First-principles data

Q: What does SCAN give for Sc2Se2Te (space group R3m)?
A: The electron band mass is 0.44 m₀.

Q: What does PBE give for CoFe (space group Fd-3m)?
A: The spin polarisation in the vicinity of the Fermi level is -6.03 % and the max. atomic spin moment ms is 2.086 μB.
In experiments on Fe0.5Co0.5 (B2, Pm-3m), the ordered moment is 3 μB (for Fe, ordered alloy, approximate value, polarised neutron diffraction).

Task: estimate the PBE result for LaFeAl2O6 (space group R32) (remark: not the ground state).
Answer: formation energy from the elements -2.56 eV atom⁻¹

Q: What does PBEsol give for a two-dimensional crystal of PtSe2 (in-plane uniaxial ε = +1%, ⊥ shortest lattice translation, other dimensions kept constant) (remark: doubtful)?
A: The electron band mass is 0.28 m₀.

Q: What does PBE give for In2SbAs (space group P-4m2)?
A: The formation energy from the elements is -0.16 eV atom⁻¹.

Q: What does PBE give for Pt10In2CSe (space group Pmmm)?
A: The mean atomic volume is 16.2 A^3/atom.

Q: What does PBE+U give for NiTmLi2O4 (space group P3121)?
A: The formation energy from the elements is -2.26 eV atom⁻¹.

Q: What does PBEsol give for MgEu2O3 (space group Immm) (-2.4% equibiaxial strain in (010))?
A: The magnetic moment per atom is 2.33 μB per atom.

Task: estimate the PBEsol result for Ga3PAs2 (space group P3m1).
Answer: mean atomic volume 21.8 A^3/atom

Task: estimate the PBE result for Ta2O5 (space group Cmmm) (under uniaxial strain of -3% in the [100] direction).
Answer: lattice parameter a 3.755 Å, unit-cell edge length b 13.38 Å, lattice constant c 3.896 Å, mass density 7.499 g cm⁻³, ⟨dNN⟩ 1.940 Å and minimum first-shell distance around Ta 1.915 Å
Experiment gives unstrained Ta2O5 (β (orthorhombic)) a density of 8.18 g/cm³ (296 K).

Q: What does PET-MAD-S 1.6+D3(BJ) (machine-learned potential) give for Al4PAs2Sb (space group Cm)?
A: The compression modulus is 67 GPa.

Q: What does PBEsol give for Mo3WHf2N6 (space group P3m1) (+1.6% strain along [0001], no Poisson relaxation)?
A: The mean density of states in a window of roughly ±0.4 eV centred on EF is 0.396 states/eV per atom, the elastic strain energy is 5.994 meV/atom and the stress along the uniaxial loading direction (positive for tension) is 11.57 GPa.

Task: estimate the PBE result for CdFeCs2C6N6 (space group Fm-3m) (-1.2% equibiaxial strain in (001)).
Answer: calculated Eg^dir 4.123 eV

Task: estimate the PBE result for NiTa5 (space group Cmmm) (at 7.5 GPa).
Answer: mean atomic volume 16.5 A^3/atom

Task: estimate the PBE result for a two-dimensional crystal of HfTe5 (+3% in-plane biaxial strain).
Answer: work function Φ 4.60 eV

Q: What does HSE06 give for a two-dimensional crystal of W3S5Te (+1.5% in-plane biaxial strain)?
A: The calculated Eg^dir is 2.168 eV.